Computed values

the gas-phase dissociation TeO2F2 → TeO2F + F by PBE0-D3(BJ)//ωB97X-D3(BJ) (remark: not checked against measurements) -> bond dissociation energy at 0 K 3.24 eV
SOCl2 adsorbed on the fluorinated m-HfO2(-111) surface with a surface F density of 18.3 nm⁻², molecular adsorption, coverage 0.76 nm⁻² by RPBE-D3//r2SCAN+rVV10 (remark: not checked against measurements; the surface is metastable, as it has a lower form; a bond of the surface opens) -> adsorption energy (negative if bound) -0.30 eV
the gas-phase reaction IrCl3 + H2 → IrHCl2 + HCl by PBE0-D3(BJ) (remark: not checked against measurements) -> reaction enthalpy at 298 K -26.4 kJ/mol, reaction entropy at 298 K and 1 bar 22 J/(mol K)
CH3C(N)CH2O* → CH3C(N)CHO* + H* on Cu(111) by RPBE//rev-vdW-DF2 -> activation barrier from the adsorbed reactant 1.07 eV
gaseous SiMe3(OPh), name: trimethyl(phenoxy)silane by binary-encounter-Bethe (BEB) theory on Hartree-Fock orbitals with an ωB97M-V threshold (remark: not checked against measurements) -> peak total electron-impact ionization cross section 24.9 Å², electron energy at the peak of the ionization cross section 76 eV
amorphous InGaZnO4, O atom (neighbours Ga at 1.87 Å (which has 4 O), Ga at 1.92 Å (4 O), In at 2.11 Å (5 O); 2.56 Å from the defect) at an O vacancy (charge +2; the missing O was bonded to 2 In and 2 Ga; nearest metals Ga at 2.2 Å, In at 2.3 Å, Ga at 2.3 Å, In at 2.7 Å and Zn at 3.0 Å) by r2SCAN with half a core hole (remark: such values missed their lab check; a learned potential made the glass; includes a lasting rearrangement of the glass) -> shift of the onset of the O K-edge absorption (relative to the same atom without the defect) -0.46 eV, shift of the centroid of the O K-edge absorption (relative to the same atom without the defect) -0.13 eV
atomic H adsorbed on Al-terminated θ-CuAl2(001) precovered with 10.9 F per nm², slab area 1.46 × 10⁻¹⁴ cm² per cell by optB88-vdW//rev-vdW-DF2 (remark: the same calculation in rev-vdW-DF2 missed its lab check on clean surfaces; the surface itself rearranges; the layer has a lower arrangement that the search missed; the search may have missed a lower arrangement of the layer; may include a further rebuilding of the surface) -> formation energy (against H2(g)) -0.13 eV, change in adsorption energy from the clean surface (positive if weaker) 0.01 eV
GaN, layered hexagonal, buckling suppressed by constraint, Sc dopant on 25% of cation sites, pinned to the wurtzite polymorph's (0001) surface mesh, biaxial in-plane strain of +3%, cation disorder from a single Ga36Sc12N48 SQS by r2SCAN+rVV10 (remark: not checked against measurements) -> lattice constant a 3.365 Å, lattice constant c 4.661 Å
MoCl5 on Si-terminated tetragonal MoSi2(112) with 7.3 preadsorbed H atoms per nm², slab area 1.24 × 10⁻¹⁴ cm² per cell by RPBE//rev-vdW-DF2 (remark: the same calculation in rev-vdW-DF2 missed its lab check on clean surfaces; the layer rearranges into a higher form than its reference, and a lower one may exist; it may split as it lands; an adsorbed state may be short-lived; it binds differently on the clean surface) -> change in adsorption energy from the clean surface (positive if weaker) 1.16 eV
zinc-blende GeSi, Ba-for-Ge substitution by r2SCAN with HSE06 band edges (remark: not converged with the cell's size; such peaks were too low in GaN) -> emission peak if radiative (electron capture at charge 0) 0.41 eV
gaseous CF3OCHF2, name: difluoromethyl trifluoromethyl ether by ωB97M-V//ωB97X-D3(BJ) (remark: not checked against measurements) -> adiabatic electron affinity (the anion is in loosely held pieces) 0.44 eV
gas-phase reaction Zn(dmap)2 → Zn(dmap) + dmap, dmap: 1-dimethylamino-2-propoxo by PBE0-D3(BJ) -> Zn-O distance to the leaving ligand in the reactant 1.862 Å, Zn-N distance to the leaving ligand in the reactant 2.176 Å, total Wiberg-Mayer bond order to the leaving ligand 0.48, Bader charge on the leaving ligand in the reactant -0.62 e, electronic dissociation energy to unrelaxed fragments 435 kJ/mol